Calculated properties

MoHfTe4, 2D sheet by hybrid DFT (HSE06) -> calculated E_g 0.00 eV